Calculated properties

optB88-vdW//rev-vdW-DF2 predicts that the dissociation of adsorbed HCOOH into adsorbed HCOO and H on PF3-precovered Rh(111) (3.0 PF3 per nm²) (surface cell area 1.01 nm²) (remark: not checked against measurements) has a reaction energy for separately adsorbed reactants and products of -0.57 eV.